Computed values

We ran r²SCAN on Mg5O6Zn [P4/mmm, #123] (at 1.5 GPa) and found that its change in volume is -0.842 %.
When AgF6GaSn [P312, #149] (at 10 GPa) is calculated with r²SCAN, the change in volume is -13.09 %.
We ran HSE on anatase-type O2Zr (at 12 GPa) and found that its change in volume is -5.569 %.
When GaInTe2 [P4/mmm, #123] (at 3 GPa) is calculated with r²SCAN, the change in volume is -5.446 %.
When Ca8SnGeP2 [I4/mmm] (at 2 GPa) is calculated with r²SCAN, the change in volume is -4.342 %.
When F5P [P63/mmc, #194] (at 1 GPa) is calculated with HSE06+D3, the change in volume is -7.442 %.
When CdI6Pb2 [P-31m, #162] (at 3 GPa) is calculated with HSE06+D3, the change in volume is -14.71 %.
We ran r²SCAN on HfO8PbZr2 [I-42m, #121] (at 10 GPa) and found that its change in volume is -4.772 %.
We ran r²SCAN on MgMoN2 [P63/mmc] (at 6 GPa) and found that its change in volume is -2.131 %.
We ran r²SCAN+D3(BJ) on Pt3Se4Te2 [P3m1] (at 2 GPa) and found that its change in volume is -3.814 %.
We ran r²SCAN on BaPt2As [I-42d] (at 0.5 GPa) and found that its change in volume is -0.652 %.
We ran HSE06+D3 on FGaS [R3m, #160] (at 6 GPa) and found that its change in volume is -12.25 %.
When wurtzite TeZn (at 0.5 GPa) is calculated with r²SCAN, the change in volume is -0.988 %.
We ran GGA-PBEsol on AuBa2P2Pd [P-6m2, #187] (at 4 GPa) and found that its change in volume is -4.984 %.
We ran r²SCAN on defect chalcopyrite CdIn2Te4 [I-4, #82] (at 1 GPa) and found that its change in volume is -3.537 %.
When Al2N3Sc [I-4m2, #119] (at 5 GPa) is calculated with r²SCAN, the change in volume is -2.531 %.
When Hf2SeTe5Zr [P3m1, #156] (at 6 GPa) is calculated with r²SCAN+D3(BJ), the change in volume is -13.42 %.
We ran r²SCAN on Al2AsSb [P3m1, #156] (at 2 GPa) and found that its change in volume is -2.916 %.
We ran HSE on CaWO4 [I41/a] (at 3 GPa) and found that its change in volume is -3.496 %.
When Cu4MnSe4 [I-42m, #121] (at 4 GPa) is calculated with r²SCAN, the change in volume is -5.063 %.
When Mo2Ag2Cu [I4mm] (at 4 GPa) is calculated with r²SCAN, the change in volume is -2.112 %.
We ran r²SCAN on GeMo2Si7W2 [I4mm, #107] (at 4.5 GPa) and found that its change in volume is -1.946 %.
We ran r²SCAN+D3(BJ) on F6Ge4S [R3, #146] (at 3 GPa) and found that its change in volume is -12.14 %.
We ran r²SCAN on Ba3Lu2O7 [I4/mmm, #139] (at 12 GPa) and found that its change in volume is -8.918 %.
We ran r²SCAN+D3(BJ) on S2Se4Zr3 [R3, #146] (at 0.5 GPa) and found that its change in volume is -1.639 %.
When Pb4S2SeTe [I-4m2, #119] (at 0.5 GPa) is calculated with HSE, the change in volume is -0.970 %.
When ScAlN2 [P-4m2] (at 4.5 GPa) is calculated with GGA-PBEsol, the change in volume is -2.495 %.
When chalcopyrite MgSiAs2 [I-42d] (at 0.5 GPa) is calculated with r²SCAN, the change in volume is -0.754 %.
We ran r²SCAN on Ge4Ni2TiZr [P4mm, #99] (at 20 GPa) and found that its change in volume is -11.18 %.
We ran r²SCAN+rVV10 on h-BN [P63/mmc] (at 2 GPa) and found that its change in volume is -4.150 %.
When B2PSb [R3m] (at 8 GPa) is calculated with r²SCAN, the change in volume is -5.427 %.
When NbS2Se2Sn [P-6m2, #187] (at 1 GPa) is calculated with r²SCAN+D3(BJ), the change in volume is -2.421 %.